First-principles data

With N12, we obtain for Ba$_{4}$SeTe$_{3}$ in Cmmm, #65 (biaxially strained by +0.8% in the (001) plane) an average ε$_{∞}$ of 5.735 and a mean long-wavelength refractive index of 2.395.
With r2SCAN+D3(BJ)-ATM, we obtain for Br$_{4}$ClNbRb$_{2}$Se in I4mm, #107 an average ε$_{∞}$ of 3.957 and a mean long-wavelength refractive index of 1.989.
Calculations on Sr2PtSe in R-3m with DFT (PBEsol) (remark: doubtful) yield an average ε$_{∞}$ of 8.512, a κ$_{l}$,avg (300 K) of 2.624 W/(m·K), a κ$_{L}$ (⊥ c, 300 K) of 2.562 W/(m·K), a lattice contribution to the c-axis thermal conductivity at room temperature of 2.749 W/(m·K), an isotopically pure lattice thermal conductivity κ$_{pure}$ at room temperature, averaged over x, y and z of 2.641 W/(m·K) and a mean long-wavelength refractive index of 2.918.
Calculations on AsCa$_{4}$P$_{11}$ in P1, #1 (biaxially strained by +2% in the (100) plane) with DFT (PBEsol) (remark: doubtful) yield an average ε$_{∞}$ of 12.05 and a mean long-wavelength refractive index of 3.472.
With DFT (PBEsol), we obtain for C$_{4}$Si$_{3}$Ti in P$\bar{4}$m2, #115 (remark: doubtful) an average ε$_{∞}$ of 9.895 and a mean long-wavelength refractive index of 3.146.
Calculations on Al$_{3}$O$_{7}$P in R3m, #160 with BLYP yield an average ε$_{∞}$ of 2.839, a mean long-wavelength refractive index of 1.685 and a n$_{e}$ − n$_{o}$ of -0.010.
With DFT (PBEsol), we obtain for Pb2SbAsO4I2 in Amm2 an average ε$_{∞}$ of 7.170 and a mean long-wavelength refractive index of 2.678.
Calculations on K$_{2}$Li$_{2}$Se$_{4}$Zr in C2/m, #12 with r2SCAN meta-GGA (remark: doubtful) yield an average ε$_{∞}$ of 5.561 and a mean long-wavelength refractive index of 2.358.
With DFT (PBEsol), we obtain for Cd$_{2}$PbSe$_{3}$ in Imm2, #44 an average ε$_{∞}$ of 7.669 and a mean long-wavelength refractive index of 2.769.
With DFT (PBEsol), we obtain for Cd$_{6}$S$_{4}$SeTe in Cm, #8 (remark: doubtful) an average ε$_{∞}$ of 6.998 and a mean long-wavelength refractive index of 2.645.
Calculations on BiKSeTe in R3m, #160 with DFT (PBEsol) yield an average ε$_{∞}$ of 10.70 and a mean long-wavelength refractive index of 3.271.
Calculations on Cl$_{8}$HfTh in I$\bar{4}$m2, #119 with GAM yield an average ε$_{∞}$ of 3.971, a mean long-wavelength refractive index of 1.993 and a n$_{e}$ − n$_{o}$ of -0.147.
With DFT (PBEsol), we obtain for AuSTeY in R$\bar{3}$m, #166 (remark: doubtful) an average ε$_{∞}$ of 12.76 and a mean long-wavelength refractive index of 3.572.
With r2SCAN+D4, we obtain for Ga$_{4}$Se$_{3}$Te$_{3}$ in P1, #1 (pressure: 8 GPa) an average ε$_{∞}$ of 9.346 and a mean long-wavelength refractive index of 3.057.
With r2SCAN+D3(BJ), we obtain for ilmenite-type zinc metagermanate (biaxially strained by +3% in the (11$\bar{2}$0) plane) an average ε$_{∞}$ of 4.043 and a mean long-wavelength refractive index of 2.011.
Calculations on Ba$_{3}$La$_{3}$O$_{9}$Y in R3, #146 with r2SCAN+D3(BJ) yield an average ε$_{∞}$ of 3.941, a mean long-wavelength refractive index of 1.985 and a n$_{e}$ − n$_{o}$ of 0.002.
With DFT (PBEsol), we obtain for B$_{2}$Ga$_{3}$P$_{5}$ in Imm2, #44 (remark: doubtful) an average ε$_{∞}$ of 11.02, a κ$_{l}$,avg (300 K) of 43.43 W/(m·K), an isotopically pure lattice thermal conductivity κ$_{pure}$ at room temperature, averaged over x, y and z of 45.82 W/(m·K) and a mean long-wavelength refractive index of 3.319.
With AM05, we obtain for BeZn3S2Se2 in Cmm2 an average ε$_{∞}$ of 6.316 and a mean long-wavelength refractive index of 2.513.
Calculations on Cs6OTe2 in P-3m1 with AM05 yield an average ε$_{∞}$ of 4.463, a mean long-wavelength refractive index of 2.113 and a n$_{e}$ − n$_{o}$ of 0.002.
With DFT (PBEsol), we obtain for Cd$_{4}$MgSe$_{5}$ in I$\bar{4}$m2, #119 (in the unit cell of Cd$_{4}$MgS$_{5}$) (remark: doubtful) an average ε$_{∞}$ of 6.825 and a mean long-wavelength refractive index of 2.612.
Calculations on Br$_{2}$Cl$_{2}$Cs$_{2}$F$_{2}$Se in Fmmm, #69 with DFT (PBEsol) yield an average ε$_{∞}$ of 3.374 and a mean long-wavelength refractive index of 1.837.
With r2SCAN+D3(BJ), we obtain for Li4AgBr5 in R3m an average ε$_{∞}$ of 2.886, a mean long-wavelength refractive index of 1.699 and a n$_{e}$ − n$_{o}$ of -0.003.
Calculations on Ba$_{2}$La$_{2}$O$_{2}$S$_{2}$Se in C2/m, #12 with r2SCAN+D3(BJ)-ATM yield an average ε$_{∞}$ of 4.688 and a mean long-wavelength refractive index of 2.165.
Calculations on GaInSe$_{2}$Te$_{2}$Zn in C2, #5 with PBEsol+U+D3(BJ)-ATM (remark: doubtful) yield an average ε$_{∞}$ of 10.23 and a mean long-wavelength refractive index of 3.199.